DFT results

At the r²SCAN+rVV10//rev-vdW-DF2 level, Ni(iPr-dad)2 adsorbed on Al-terminated Ni2Al3(10-11) (iPr-dad: 1,4-diisopropyl-1,4-diazabutadiene) (remark: the same calculation in rev-vdW-DF2 missed its lab check) shows a chemisorption or physisorption energy (negative if bound) of -2.68 eV and a formation energy relative to Ni(s), CH4(g), NH3(g) and H2(g) of 15.20 eV.
According to DFT (PBEsol), layered hexagonal AlN co-doped with 8.33 cat% In and 8.33 cat% La, held flat (stress-free, Al40In4La4N48 SQS supercell, one configuration) (remark: not checked against measurements) has a unit-cell edge length a of 3.407 Å and a lattice constant c of 4.407 Å.
At the DFT (r2SCAN) level, Si on N's site in W2N (I41/amd) (remark: not checked against measurements; the host's order may not be its lowest; the ideal crystal is unstable in this method) shows a solution energy of Si relative to bulk Si and N2 of 4.78 eV.
At the hybrid DFT (HSE06) level, an As dangling bond (backed by two Ga and one As) with added OH near the interface of Al2O3 on As-terminated GaAs(001) (interface 2: GaAs(001)/Al2O3, lower GaAs face, As termination, 1.2 Å into GaAs) (remark: one site in one model; the site was built around H, so may be tight; a lower structure may be missing; the passivant also bonds to other atoms; a nearby site is lower; a lower state of another sort isn't counted; not checked against measurements) shows a binding energy with respect to a gas-phase OH radical, positive when bound, with charge q = -1 before and after of 2.07 eV.
According to RPBE//r²SCAN+rVV10, the etch step ClF3(g) → ClF (near the surface, with no covalent bond to it) + F (held as an anion, near the surface but with no covalent bond to it) + F (on the site's own Si), with the surface's Si-Si parted (the first reaction of ClF3 near the Si-Si dimer bond of (*Si)2(*SiCl)SiCl) on dimerized Si(100)-(2×1) with one terminal Si-Cl bond per dimer atom (periodic slab with a lateral area of 1.18 nm²) (remark: not checked against measurements) has a reactant adsorption energy (negative if bound) of 0.54 eV.
According to r²SCAN-D4//ωB97X-D3(BJ), the gas-phase GaH2(C2H5) + BH3 ligand-exchange product complex before dissociation into GaH3 and BH2CH2CH3 (multiplicity: singlet) (remark: not checked against measurements) has a H − H(separated reactants) at 298 K of -161.5 kJ/mol.
At the DFT (r2SCAN) level, RuAl(110)/SiO2(0001) coincidence interface (α-quartz, O-terminated), Mo on Ru site (Ru-site substitutional solute 2.5 Å off the interface plane, 1 solute per 1.26 nm², 10:6 surface-cell ratio, 0° in-plane rotation, SiO2 under 1.1% and -1% strain) (remark: not checked against measurements; an idealized interface, with no sites tried inside the SiO2; the partner has distorted; may not be fully relaxed; the host has moments that may be an artifact; the interface was relaxed in a higher electronic state) shows a solute segregation energy, referenced to a substitutional site in bulk RuAl (negative values favour segregation) of -2.23 eV.
According to DD-PBE0 on HSE06 geometries, interstitial Mo in 4H-SiC (P63mc) (4H polytype, charge +2, spin 1, about Cs symmetry, nucleus: Mo with 6 C at 2.13 to 2.30 Å and 6 Si at 2.20 to 2.57 Å, part of the defect and with the most spin) (remark: transition-metal guests' couplings missed their lab check; the ground state is unsure; the orbital term is left out, and may be large) has an isotropic ⁹⁵Mo hyperfine coupling a of 48.1 MHz and an anisotropic ⁹⁵Mo hyperfine constant b (A∥ = a + 2b) of -9.60 MHz.
According to DD-r²SCAN, an indium substitutional (In_C) in cubic diamond (C) (N↑ − N↓ equivalent to 1 μB at q = 0 and 0 μB at q = -1) (remark: such values missed their lab check) has a full width at half maximum of the emission band at 0 K for electron capture at charge 0 of 0.30 eV and a 0 K emission peak width (FWHM) for capture of a VBM hole by the -1 charge state of 0.28 eV.
At the r²SCAN+rVV10 level, the band of the Si-O stretch of OH bonded to Hf and Si (one mode per cell) at the reacting site after the step O-HfCl3* + MeNH2 → O-HfCl2(NHMe)* + HCl (earlier: HfCl4 binds at O-H and loses Cl as HCl) on α-cristobalite SiO2(101) with 4.9 single silanols per nm² (1.6 nm² cell) (remark: the product may have lower forms) shows a mean length of the bonds involved in the stretch of 1.672 Å and a Cartesian force constant of the bonded pair projected onto the bond axis of 19.2 eV/Å².
According to r²SCAN + a Boltzmann size-effect model, LiRh3 (Imm2) ((111) top surface, current along [10-1], single crystal with fully diffuse surfaces) (remark: not checked against measurements; its bulk resistivity comes from a calculation that missed its lab check) has a resistivity at 295 K for a film thickness of 5 nm of 17.6 μΩ-cm, a resistivity at 295 K for a film thickness of 10 nm of 14.4 μΩ-cm and a resistivity at 295 K for a film thickness of 20 nm of 12.7 μΩ-cm.
At the r²SCAN on r²SCAN+rVV10 geometries level, intact adsorbed Si2Cl6 on hydroxylated monoclinic ZrO2(-111), with 4.5 bridging OH per nm² (coverage 0.75 per nm²) (remark: partly dissociated, with a bond stretched by over 18%; a bond of the surface opens) shows an adsorption-induced vacuum level shift ΔE_vac (relative to the surface without adsorbate) of 1.15 eV.
According to r²SCAN+rVV10//rev-vdW-DF2, (CH3)3CNH2* decomposition to CH3C(CH2)(CH3)NH2* and H* on the (110) face of molybdenum carrying 2.3 acetylacetonate groups per square nanometer (1.75 nm² cell, acac: acetylacetonate) (remark: the same calculation in rev-vdW-DF2 missed its lab check on clean surfaces' barriers; the layer has a lower arrangement that the search missed) has a reaction barrier measured from the adsorbed reactant of 0.79 eV.
At the r²SCAN on PBEsol geometries level, interstitial He at the 1/2⟨111⟩ edge dislocation in Nb (Im-3m) (Burgers vector 1/2⟨111⟩, line along ⟨112⟩, glide plane (110), one defect per 8.0 Å of line) (remark: this method missed its lab check in other metals) shows a binding energy to the dislocation (positive = attractive) of 0.50 eV.
At the harmonic transition-state theory on r²SCAN+rVV10//rev-vdW-DF2 level, the reaction Ru(tmm)(CO)3* → Ru(CO)3* + tmm* on Ru(10-15) precovered with 11.8 H per nm² (1.69 nm² cell, tmm: trimethylenemethane) (remark: the same calculation in rev-vdW-DF2 missed its lab check on clean surfaces' barriers; a ligand is bound by another atom than usual; may be too fast, as any rise to the separated fragments isn't counted) shows a 200 °C forward rate constant, log10(k/s⁻¹) of 4.8, a 300 °C forward rate constant, log10(k/s⁻¹) of 6.4 and a 400 °C forward rate constant, log10(k/s⁻¹) of 7.5.
At the r²SCAN+rVV10 level, the etch step (*N)(*O)2Si(NH2) + HCl(g) → (*O)2SiCl(NH2) + *NH (HCl breaking the Si-N back bond) on Si2N2O (amorphous, surface groups per nm²: 1.7 NH2, 3.4 OH, 3.4 NH) (reacting Si: initial d(Si-O) = 1.63, 1.64 Å, d(Si-N) = 1.71, 1.72 Å, 1.72 Å bond broken, 1.18 nm² supercell) (remark: not checked against measurements; a proton is already shared or passed in the adsorbed state; one patch of a glass that a learned potential made; one site of one small amorphous model; the surface is metastable, as it has a lower form) shows a reactant adsorption energy (negative if bound) of -0.85 eV.
According to r²SCAN ΔSCF, an Al atom (bonded to 5 O at 1.75 to 1.99 Å; bonded to the added O; 3.8 Å into the amorphous Al2O3 from the electrode's outer plane) at interstitial O (2.0 Å into the amorphous Al2O3 from the electrode's outer plane) in a stack of a-Al2O3 between two TaN(001) contacts (4.8 extra O/nm²) (remark: atoms' shifts narrowly missed their lab check; one small model of the interface; the stack has a lower, rebuilt form; includes a wider rearrangement of the stack; atoms move off their sites; the frozen core made Al's shifts 12% off in test molecules) has a XPS binding-energy shift of Al 2p from the same atom's defect-free value of -0.73 eV.
According to hybrid DFT (HSE06), tetragonal (P42/nmc) HfO2 with La on 9.38% of the cation sites and V on 9.38% of the cation sites (stress-free, one quasi-random Hf26La3V3O64 cell) (remark: not checked against measurements; the tetragonal cell is distorted, and is tetragonal only on average) has a shortest pseudocubic lattice parameter of 5.125 Å, an intermediate pseudocubic lattice constant of 5.147 Å and a longest cell edge in the pseudocubic setting of 5.233 Å.
According to HSE06 ΔSCF, an O atom (bonded to 2 Al at 1.80 to 1.97 Å, 1 Ga at 1.89 Å and 1 Zn at 2.19 Å; 4.6 Å from the defect's centre; 0.4 Å into the amorphous Al2O3 from the interface) at an O vacancy (charge +2; 1.4 Å into the amorphous InGaZn4O7 from the interface) in a stack of amorphous Al2O3 on amorphous InGaZn4O7 (remark: atoms' shifts narrowly missed their lab check; one small model of the interface) has a XPS binding-energy shift of O 1s from the same atom's defect-free value of 0.76 eV.
At the rev-vdW-DF2 with HSE06 band edges level, a cerium substitutional on tantalum (Ce_Ta) in Aurivillius-phase SrBi2Ta2O9 (Cmc21, orthorhombic) (Δμi = 0 for all elements, relative to the elemental phases) (remark: not checked against measurements) shows a formation energy ΔEf with the Fermi level at the center of the bandgap of 1.40 eV and an energetically most favorable charge state, Fermi level halfway between VBM and CBM of -1 e.
According to r²SCAN molecular dynamics, one impact of a neutral 25 eV Ne atom on monolayer of MoS2 (incident along the normal, aimed at a point 0.1 Å from the highest Mo atom, on a line that passes 1.77 Å from S at the top and 1.80 Å from S at the top, slab at 0 K, depths below the host's highest atom, negative above it) (remark: one trajectory, not a mean) has a projectile depth position (t = 0.8 fs) of -2.72 Å, a projectile depth position (t = 5 fs) of -2.07 Å, a projectile depth position (t = 9.3 fs) of -1.42 Å, a projectile depth position (t = 13.8 fs) of -0.78 Å, a projectile depth position (t = 19.2 fs) of -0.15 Å and a projectile depth position (t = 24.5 fs) of 0.17 Å.
At the r²SCAN+rVV10 level, a rearranged form of bare C54-TiSi2(001), after adsorbing 15.3 N per nm² (1.57 nm² cell) (remark: a rebuilt layer, which a real surface needn't reach; from a provisional projection) shows an initial mean ICOHP of the Ti–Si back bonds that survive modification, for surface Ti that ends up lifted and bonded to 4 added N of -2.40 eV and a mean post-modification ICOHP of the unbroken back bonds to silicon for a lifted surface titanium atom bonded to 4 of the added nitrogen atoms of -0.49 eV.
At the DFT (r2SCAN) level, the magnesium–hafnium complex (Mg_Si–Hf_Si) in β-Si3N4 (N↑ − N↓ equivalent to 0 μB at q = 0 and 1 μB at q = -1) (remark: one vibration describes it poorly; from an extrapolated curve; such values missed their lab check) shows a Huang-Rhys parameter for charge state 0, from the relaxed geometry of charge state -1 of 16.
At the rev-vdW-DF2 level, polar α-In2Se3-type monolayer Al2Se3 covered with a monolayer of PtSe2 (1×1 PtSe2 on the octahedral side of a 1×1 polar layer, the latter strained to match with its dipole pointing away from the interface) (remark: not checked against measurements) shows a VBO (PtSe2 − polar layer) of 0.905 eV, a valence band maximum of PtSe2 relative to the vacuum level below the polar layer of -3.879 eV, an E_CBM(PtSe2) − E_CBM(polar layer) of 0.593 eV and a conduction band edge Ec of PtSe2 with respect to the vacuum level beneath the polar layer of -2.575 eV.